Calculated properties

Zn substituting for Cu at the Σ5 (210)[001] symmetric tilt grain boundary in fcc Cu, one Zn atom per 0.14 nm² of boundary, pulled along its normal at 0 K with the lateral lattice held, 30-site bicrystal 3.6 Å across at its narrowest with boundaries 12 Å apart, strain counted from the clean bicrystal's length / r²SCAN / distance between the Cu-Zn neighbours that the load stretches most (at 0% strain): 2.70 Å / max. cavity radius r_max (to nearest nucleus, ε = 0%): 2.0 Å